r2SCAN gives PtCdSn [R-3m] a computed band gap of 0.0 eV.
r2SCAN+rVV10 gives Cs<sub>3</sub>GeAsSe<sub>5</sub> [#14] a computed band gap of 2.2 eV.
HSE06 gives Li3Y3ZrO8 [C222] a computed band gap of 5.9 eV.
r2SCAN gives La<sub>5</sub>In<sub>3</sub>O [#140] a computed band gap of 0.0 eV.
r2SCAN predicts that Ca<sub>4</sub>GaSnN<sub>2</sub> [#38] has a computed band gap of 0.0 eV.
r2SCAN+rVV10 gives C6H28As4N2O20Zn4 [P-1] a computed band gap of 3.9 eV.
HSE06 gives NaPtIrO<sub>4</sub> [#74] a computed band gap of 1.9 eV.
HSE06 gives FeH3 [Pm-3m] a computed band gap of 0.0 eV.
HSE06 predicts that ordered Sr<sub>0.25</sub>Ca<sub>0.75</sub>Rh<sub>2</sub> [#160] has a computed band gap of 0.0 eV.
r2SCAN gives ZrAgInAl [#47] a computed band gap of 0.0 eV.
r2SCAN gives MgPt<sub>4</sub>Cu<sub>3</sub> [#51] a computed band gap of 0.0 eV.
HSE06 gives Co<sub>2</sub>P<sub>2</sub>O<sub>7</sub> [#2] a computed band gap of 4.9 eV.
r2SCAN predicts that LiCmSiO<sub>4</sub> [#14] has a computed band gap of 4.1 eV.
r2SCAN+rVV10 gives CrHfSe<sub>4</sub> [#10] a computed band gap of 0.0 eV.
r2SCAN predicts that AgGa<sub>11</sub>Sn [#12] has a computed band gap of 0.0 eV.
r2SCAN gives Ca<sub>2</sub>GaTaO<sub>6</sub> [#12] a computed band gap of 4.6 eV.
r2SCAN gives Ti<sub>4</sub>SnC<sub>2</sub> [#166] a computed band gap of 0.0 eV.
HSE06 gives MgGa<sub>2</sub>S<sub>4</sub> [#82] a computed band gap of 3.9 eV.
r2SCAN+rVV10 predicts that K2AcSbTe4 [P2/m] has a computed band gap of 1.4 eV.
HSE06 gives CH<sub>4</sub>N<sub>6</sub> [#14] a computed band gap of 5.4 eV.
HSE06 predicts that CaBi2O5 [C2/c] has a computed band gap of 0.5 eV.
HSE06 predicts that SbICl<sub>6</sub> [#2] has a computed band gap of 2.3 eV.
HSE06 predicts that CaSnSe2 [P4/mmm] has a computed band gap of 0.0 eV.
r2SCAN+rVV10 predicts that CuAu2InTe4 [I-42m] has a computed band gap of 0.0 eV.
r2SCAN gives ScHf3N2 [P-3m1] a computed band gap of 0.0 eV.
r2SCAN predicts that Ba<sub>2</sub>NiIrZn<sub>6</sub> [#166] has a computed band gap of 0.0 eV.
r2SCAN gives Gd<sub>3</sub>Ni<sub>6</sub>Ga<sub>2</sub> [#229] a computed band gap of 0.0 eV.
r2SCAN predicts that Ca<sub>2</sub>ZnRhO<sub>6</sub> [#14] has a computed band gap of 0.5 eV.
r2SCAN+U gives CsAgNiF<sub>5</sub> [#74] a computed band gap of 0.8 eV.
HSE06 gives C<sub>6</sub>H<sub>14</sub>F<sub>4</sub>HfN<sub>2</sub>O<sub>2</sub> [#15] a computed band gap of 6.2 eV.
r2SCAN predicts that Ca<sub>3</sub>Mg<sub>3</sub>Zn<sub>8</sub> [#71] has a computed band gap of 0.0 eV.
HSE06 predicts that C<sub>16</sub>H<sub>15</sub>NO<sub>3</sub>S [#2] has a computed band gap of 3.9 eV.